Calculated properties

At the r2SCAN level, tetragonal YZrRh2 (space group P4/mmm, No. 123) shows an energy width ΔE of the hyperbolic window of 0.00 eV and an avg. Im ε_inter for λ from 800 to 2500 nm of 26.

At the r2SCAN level, Ca3CuZn3 (space group C2/m) shows an energy width ΔE of the hyperbolic window of 0.00 eV and an avg. Im ε_inter for λ from 800 to 2500 nm of 38.

At the r2SCAN level, Ir5PtAl6 (space group Cmmm) shows an energy width ΔE of the hyperbolic window of 0.00 eV and an avg. Im ε_inter for λ from 800 to 2500 nm of 21.

At the r2SCAN level, ZrPd8Cu2 (space group C2/m) shows an energy width ΔE of the hyperbolic window of 0.00 eV and an avg. Im ε_inter for λ from 800 to 2500 nm of 51.